Calculated properties

Compound	Symmetry	System	Method	Remark	Result
HfO2 (amorphous, 6.7 surface OH per nm²)	-	C atom (in C4H12HfN2; bonded to 3 H and N; one of 4 alike) of the adsorbed product of the step O-H* + O-Hf(NMe2)3* → (O)2Hf(NMe2)2* + HNMe2 (earlier: Hf(NMe2)4 binds at O-H and loses NMe2 as HNMe2), 0.84 nm⁻² coverage	PBEsol ΔSCF on r²SCAN+rVV10 geometries	not checked against measurements; one small patch, and a learned potential made the glass; the product may have lower forms	C 1s CLS referenced to C bonded to 3 H and N in free Hf(NMe2)4, average of 8 like atoms -1.33 eV
gaseous GaH3(CO)	-	name: carbonyltrihydridogallium	binary-encounter-Bethe (BEB) theory on G0W0 levels//ωB97X-D3(BJ)	not checked against measurements	electron collisional ionisation rate coefficient in a Maxwellian plasma with kT_e = 2 eV 1.6e-16 m³/s; electron collisional ionisation rate coefficient in a Maxwellian plasma with kT_e = 3 eV 1.4e-15 m³/s; electron collisional ionisation rate coefficient in a Maxwellian plasma with kT_e = 5 eV 9.2e-15 m³/s; electron collisional ionisation rate coefficient in a Maxwellian plasma with kT_e = 10 eV 4.9e-14 m³/s
silicon (111) surface with one OH bonded to every outermost atom	-	O atom (in Cl2MoO2; bonded to Mo, and to 2 Si of the surface) of reacted MoO2Cl2 (split into Cl2MoO (on O) and O (on Si)), 0.87 nm⁻² coverage	r²SCAN+rVV10	an idealized termination; other products may be lower	r(O-Mo) 2.30 Å; minimum O–Si bond distance to the substrate 1.68 Å; max. O-Si bond length (adsorbate-substrate) 1.72 Å; height h above the top non-H atom of the adsorbate-free slab -1.2 Å
single Be impurity atom in fluorosilicate glass (FSG) (SiOF) with 7% F	-	charge state +1, ground-state site in each structural model, averaged over models	r2SCAN	this method missed its lab check; the glass is a bond-switching model	d_min(Be–X), X = any neighbouring atom 1.44 Å
product complex of the gas-phase ligand exchange CoCl2 + Al(N(CH3)2)3 → Co(N(CH3)2)Cl + Al(N(CH3)2)2Cl	-	2S + 1 = 4	ωB97M-V//ωB97X-D3(BJ)	not checked against measurements	ΔH_298 with respect to the isolated reactants -228.0 kJ mol⁻¹
hydroxylated In2O3 (bixbyite) (111), 3.4 bridging OH/nm^2	-	reaction OH* + N2H4 → NHNH2* + H2O (surface group's replacement), surface cell area 1.78 nm²	rev-vdW-DF2//r²SCAN+rVV10	not checked against measurements; the barrier may be largely the molecule's release from another site	activation energy with respect to the adsorbed reactant 0.83 eV; transition-state energy relative to the separated reactants -0.43 eV; Ea,rev (from adsorbed products) 0.45 eV; overall energy barrier including desorption (largest rise from any state to a later one) 0.97 eV
a-In–Ga–Zn–O with cation ratio In:Ga:Zn = 4:2:3	-	O atom (bonded to 2 In and 1 Ga; 3.21 Å from the defect) at an O vacancy holding one H (charge -1; as H on metal; the missing O was bonded to 2 In and 1 Ga; nearest metals In at 1.8 Å, In at 1.8 Å, Ga at 2.1 Å, In at 3.1 Å and Ga at 3.2 Å)	HSE06 on r²SCAN geometries	such values missed their lab check; a learned potential made the glass; it may ionize in a larger cell; metals trap two of the electrons, and in HSE06 such forms are almost never as stable as charge +1	¹⁷O quadrupolar coupling constant C_Q 1.96 MHz
aluminum nitride	-	Sc_Al–B_Al center, charge +1, spin 1/2, about Cs symmetry, nucleus: N with 3 Al at 1.89 to 1.93 Å, with the most spin	HSE06	-	isotropic hyperfine parameter A_iso of ¹⁴N 25.2 MHz; axial part b of the ¹⁴N hyperfine interaction (A∥ = a_iso + 2b) 36.9 MHz; ¹⁴N nuclear quadrupole coupling constant 5.70 MHz; η 0.08; spin density integrated over the atom's Voronoi cell 0.816 electrons; s-orbital spin population in the atom's PAW sphere 0.019 electrons
gas-phase reaction RuBr3 + NH3 → RuBr2(NH2) + HBr	-	-	CCSD(T)//PBE0-D3(BJ)	not checked against measurements; a ground state's spin is unsure; the program warned about an electronic state	enthalpy change of the reaction at 298 K 53.6 kJ mol⁻¹
V_O near the SiO2/Al0.25Ga0.75N interface on the polar faces of Al0.25Ga0.75N	-	5.9 Å into the amorphous SiO2 from interface 1, the metal face, (0001), of Al0.25Ga0.75N against SiO2, total charge 0, reaction: among the atoms of Si-Si + a free H atom, a step that forms Si-H	RPBE	one path at one site in one model; a more direct path may be much lower; the start was held apart, and is no minimum; a doubtful saddle; no saddle lies above both ends; not checked against measurements	Ea,fwd 0.00 eV
non-crystalline Ga-Zn oxide of metal composition Ga:Zn = 5:1	-	O atom (bonded to 3 Ga and 1 Zn; to 3 Ga without the defect; 3.78 Å from the defect) at interstitial H (charge -1; as a hydroxyl; nearest metals Ga at 2.4 Å, Ga at 2.6 Å, Ga at 2.7 Å, Zn at 3.0 Å and Ga at 3.2 Å)	r2SCAN	such values missed their lab check; a learned potential made the glass; metals trap two of the electrons	¹⁷O quadrupolar coupling constant C_Q 4.66 MHz; quadrupole asymmetry parameter η 0.30
Mo at the coincidence interface of Rh(111) with two sheets of graphene	-	one solute atom per 0.81 nm², matched at 13:16 surface cells, rotated by 13.9°, graphene strained by -1.6% and -1.6%	RPBE+D4	the same calculation in r2SCAN missed its lab check; an idealized interface, with no sites tried inside the graphene; its dispersion energy is unsure; its electronic state is unsure	per-solute change in Griffith work of fracture with the solute retained on the graphene surface (Rice-Wang theory, negative if embrittling) 7.38 eV
cubic metallic rhodium	Fm-3m, no. 225	shear plane (001), shear direction [110], remaining stresses zero	r2SCAN	past the first instability in r2SCAN	minimum phonon frequency over q-points commensurate with a small supercell at a shear strain of 14% (excluding acoustic modes at Γ, imaginary given as negative) -1.52 THz; minimum phonon frequency over q-points commensurate with a small supercell at a shear strain of 17.5% (excluding acoustic modes at Γ, imaginary given as negative) -3.03 THz
reaction Al(CH3)2Cl* → Al(CH3)Cl* + CH3* on Al-terminated RuAl(100) precovered with 3.1 (Cp) per nm²	-	1.61 nm² surface supercell	harmonic transition-state theory on RPBE//rev-vdW-DF2	the saddle has no imaginary mode on a rigid slab; may be too fast, as any rise to the separated fragments isn't counted	log10 of the forward rate coefficient in s⁻¹ at 200 °C -6.1; log10 of the forward rate coefficient in s⁻¹ at 300 °C -3.0; log10 of the forward rate coefficient in s⁻¹ at 400 °C -0.9
polar o-phase ZrO2 (Pca21, No. 29) with Se at an anion-site fraction of 1.56%	-	Zr32O63Se cell at zero stress, coherent polarization reversal in which polar layers become spacers and vice versa	PBEsol	not checked against measurements	polarization switching barrier 52.5 meV per formula unit; total energy change on polarization reversal with the dopant configuration frozen 23.6 meV per formula unit; Ps = ΔP/2 along the c axis 52.8 μC/cm²
(0001)-oriented wurtzite AlN between shorted (111)-oriented aluminum electrodes	-	8 cation planes thick, fcc Al strained to fit the film, abrupt single-domain model, polarized from bottom to top, with one N vacancy in the layer of cation plane 5 from the bottom, one per 58 Å², neutral cell	r²SCAN+rVV10	not checked against measurements; an electrode reconstructed	vacancy–Al NN distance in the optimized structure 1.93 Å
Ga(OH)F(H2O)–OGa(OH)2(H2O) + H3O⁺(aq) (Ga–O acid hydrolysis, Ga2O3 cluster model)	-	microsolvated by 3 additional H2O, c(etchant) = 1 mol/L, bond hydrolysis	r²SCAN-D4/SMD//B3LYP-D4	this method missed its lab check; the metal has fewer neighbors than in many solids, so may react far more easily than its film; the metal may hold too few waters; ωB97M-V's barriers on metals are below measured ones; forms with a further bridge, which can be much lower, were left out	free energy of activation ΔG_act (25 °C, max. rise from reactants or any prior minimum) 48.7 kJ mol⁻¹; log10 of the per-bond transition state theory rate in s⁻¹ at 25 °C in 1 M etchant 4.3
amorphous ZrF4	-	reaction Zr* + 4 F* + 2 C2H6(g) → Zr vacancy + ZrF2(C2H5)2(g) + 2 HF(g) at a top Zr atom (originally bonded to 6 F), surface unit cell of 1.39 nm²	RPBE//r²SCAN+rVV10	r2SCAN+rVV10 missed its lab check on which materials etch; one site of one small amorphous model	total reaction energy per atom removed 6.43 eV
β-Si3N4(0001) with 6.0 NH2 and 6.0 NH per nm²	-	band of the symmetric N-H stretch of weakly hydrogen-bonded NH2 bonded to Hf and Si (one mode per cell) at the reacting site after the step N-H* + Hf(NMe2)4 → N-Hf(NMe2)3* + HNMe2, 1.5 nm² cell	r²SCAN+rVV10	such values missed their lab check in r2SCAN+rVV10; the product may have lower forms; rough for a hydrogen-bonded group	anharmonic wavenumber estimated from a Morse potential 3286 cm⁻¹
an O vacancy near the interface of SiO2 on the polar faces of 4H-SiC (model 3)	-	3.2 Å into the amorphous SiO2 from interface 1, the Si face, (0001), of 4H-SiC against SiO2, at a site bonded to 2 Si	HSE06	one site in one model; this method missed its lab check	isotropic part of the 29Si hyperfine tensor at the atom with the largest spin, charge state -1 -981.9 MHz
the gas-phase protolysis CoCl2 + (CH3)3CNH2 → Co((CH3)3CNH)Cl + HCl	-	-	ωB97X-D3(BJ)	-	S(products) − S(reactants) at 298 K and 1 bar -5.0 J/(mol K); ΔZPVE from reactants to products -14.3 kJ mol⁻¹
single PtS2 sheet on a polar monolayer Ga2Te3 substrate of the α-In2Se3 structure type	-	switching-induced change, dipole away from PtS2 to toward PtS2, 2×2/√3×√3R30° cell, polar layer strained	optB86b-vdW	not checked against measurements; rough, as the gap is nearly or fully closed	change in the electrostatic potential jump across the slab (upper minus lower vacuum) 1.356 V; shift in mean atomic-site electrostatic potential of PtS2 with respect to that of the polar layer 0.623 V
intermediate of the gas-phase protolysis Ru(C2H5)Cp(CO)2 + H2O2 → Ru(OOH)Cp(CO)2 + C2H6	-	singlet, in which the incoming O or N is bound to a CO's carbon	r²SCAN-D4//ωB97X-D3(BJ)	not checked against measurements	ΔH_298 with respect to the isolated reactants 16.6 kJ mol⁻¹
single Mn adatom at a densely packed step edge of Pt(100)	-	-	transition-state theory on r²SCAN+rVV10	this method missed its lab check on barriers	k_edge per path for hopping along the step foot (T = 25 °C) 1000 s⁻¹; k_edge per path for hopping along the step foot (T = 100 °C) 89000 s⁻¹; k_edge per path for hopping along the step foot (T = 250 °C) 1.5e+07 s⁻¹; k_edge per path for hopping along the step foot (T = 400 °C) 2.5e+08 s⁻¹